* Li3As (Pm-3m): DFT-PBE density of states within about 0.2 eV of the Fermi level 0.458 states/eV per atom
* WMo2 (Cmmm), (010) surface, film thickness 19.8 Å: DFT-PBEsol density of states within about 0.2 eV of the Fermi level 0.640 states/eV per atom
* ScPdZn (Cmcm), (100) surface, 4.3 Å film: DFT-r2SCAN density of states within about 0.2 eV of the Fermi level 0.739 states/eV per atom
* MnFeP2S6 (C2): DFT (LDA) density of states within about 0.2 eV of the Fermi level 0.861 states/eV per atom, spin polarisation near the Fermi level -16.08 %, largest spin moment on one atom 3.715 μB
* YPd2Sb2 (P4/nmm), (100) surface, 8.9 Å film: DFT-PBEsol density of states within about 0.2 eV of the Fermi level 0.403 states/eV per atom
* Pt2Si3 (P6_3/mmc), (0001) surface, film thickness 6.0 Å: DFT (LDA) (remark: doubtful) density of states within about 0.2 eV of the Fermi level 0.365 states/eV per atom
* Si3CGe2 (I-4m2), (100) surface, film thickness 9.1 Å: DFT (LDA) density of states within about 0.2 eV of the Fermi level 0.255 states/eV per atom
* alpha-Fe, (001) surface, film thickness 18.4 Å: DFT-PBE density of states within about 0.2 eV of the Fermi level 1.065 states/eV per atom, spin polarisation near the Fermi level 6.55 %, largest spin moment on one atom 2.942 μB
* Ni3Sn2Sb2 (C2/m), (001) surface, film thickness 10.2 Å: DFT-PBEsol density of states within about 0.2 eV of the Fermi level 0.480 states/eV per atom
* MoReS4 (Pmma), sheet, 1 layer: LDA+SOC density of states within about 0.2 eV of the Fermi level 0.498 states/eV per atom
* TiAl (P-3m1), (10-10) surface, film thickness 10.2 Å: WC density of states within about 0.2 eV of the Fermi level 1.009 states/eV per atom
* MnP-type CoP, (100) surface, film thickness 10.0 Å: vdW-DF2 density of states within about 0.2 eV of the Fermi level 0.729 states/eV per atom
* orthorhombic NiGe (Pnma), (001) surface, film thickness 5.7 Å: DFT-PBE density of states within about 0.2 eV of the Fermi level 0.512 states/eV per atom
* β-SrSi2, (110) surface, film thickness 4.7 Å: DFT-PBEsol density of states within about 0.2 eV of the Fermi level 0.348 states/eV per atom
* R8 Ge: DFT-PBE density of states within about 0.2 eV of the Fermi level 0.138 states/eV per atom
* AuCuSn2, (10-10) film, about 7 Å thick, with Sb for the outermost Sn: DFT-r2SCAN density of states within about 0.2 eV of the Fermi level 0.338 states/eV per atom
* CoPdNi (P3m1), (11-20) surface, 3.9 Å film: DFT-PBEsol density of states within about 0.2 eV of the Fermi level 1.426 states/eV per atom, spin polarisation near the Fermi level -74.28 %, largest spin moment on one atom 2.014 μB
* Ag2CuSn (Pm), (010) surface, film thickness 20.6 Å: optB88-vdW density of states within about 0.2 eV of the Fermi level 0.288 states/eV per atom
* fluorite-type PtSn2 (Fm-3m), (111) surface, 7.6 Å film: DFT-PBE density of states within about 0.2 eV of the Fermi level 0.526 states/eV per atom
* L10 MnGa: PBE+rVV10L density of states within about 0.2 eV of the Fermi level 0.481 states/eV per atom, mean Fermi velocity 5.070 10⁵ m/s, spin polarisation near the Fermi level -28.72 %, largest spin moment on one atom 2.532 μB
* CoAuCuIn (F-43m), (110) surface, film thickness 6.4 Å: DFT (LDA) density of states within about 0.2 eV of the Fermi level 1.033 states/eV per atom
* Ge5Si2C3 (R3m), (11-20) surface, film thickness 5.2 Å: DFT (LDA) density of states within about 0.2 eV of the Fermi level 0.305 states/eV per atom
* RuRhAl2 (P4/mmm): DFT-PBE density of states within about 0.2 eV of the Fermi level 0.401 states/eV per atom, mean Fermi velocity 5.567 10⁵ m/s
* MgSi (P-1), (010) surface, film thickness 17.3 Å: DFT-PBEsol density of states within about 0.2 eV of the Fermi level 0.310 states/eV per atom
* HfCoNiSi2 (I-4m2), (100) surface, film thickness 7.5 Å: RPBE density of states within about 0.2 eV of the Fermi level 0.746 states/eV per atom
* Cs2ZrPAs (Immm): RPBE density of states within about 0.2 eV of the Fermi level 1.146 states/eV per atom
* B1 ZrN: WC density of states within about 0.2 eV of the Fermi level 0.317 states/eV per atom, mean Fermi velocity 10.69 10⁵ m/s
* TaWMo (Fmm2), (010) surface, film thickness 6.9 Å: DFT-PBE density of states within about 0.2 eV of the Fermi level 0.968 states/eV per atom
* Sb2Te3 (Immm), (100) surface, film thickness 6.5 Å: DFT-PBEsol (remark: doubtful) density of states within about 0.2 eV of the Fermi level 0.399 states/eV per atom
* W2GeSi3 (Amm2): DFT-PBE density of states within about 0.2 eV of the Fermi level 0.128 states/eV per atom
* CoNiCu2 (I-4m2), (100) surface, film thickness 7.1 Å: DFT-PBEsol density of states within about 0.2 eV of the Fermi level 1.171 states/eV per atom, spin polarisation near the Fermi level -73.58 %, largest spin moment on one atom 1.795 μB
* B2 ScCu, (110) surface, film thickness 9.2 Å: DFT-PBE density of states within about 0.2 eV of the Fermi level 0.990 states/eV per atom